Calculated properties

The band of the antisymmetric deformation of CH3 bonded to Si (6 modes per cell) at the reacting site before the step O-SiMe3* + BCl3 → O-BCl2* + SiMe3Cl (earlier: SiMe3(NMe2) binds at O-H and loses NMe2 as HNMe2) on SiO₂(101) (α-cristobalite, 4.9 single silanols/nm²) (cell covering 1.6 square nanometres) was studied in rev-vdW-DF2 (remark: not checked against measurements), where its IR band intensity per simulation cell (electric field along the surface normal) equals 9.5 km/mol.